When the reaction SiH(NMe2)3 → Si(NMe2)3* + H* (SiH(NMe2)3 = tris(dimethylamino)silane) at a full inhibitor layer of (dimethylamino)trimethylsilane (bound by SiMe3(NMe2) → SiC5H14N* + ½ H2; 1.9 per nm²) on clean ruthenium (0001) surface (1.57 nm² supercell) is calculated with r2SCAN+rVV10 (remark: not checked against measurements; the inhibitors move aside, over an unknown barrier), the reaction energy from the separated reactants to the adsorbed products is -1.42 eV.
When the reaction CHCHCHCCCHO* → CHCCCHO* + C2H2* on Mo(110) is calculated with optB88-vdW//rev-vdW-DF2 (remark: not checked against measurements), the reaction energy for separately adsorbed reactants and products is -0.84 eV.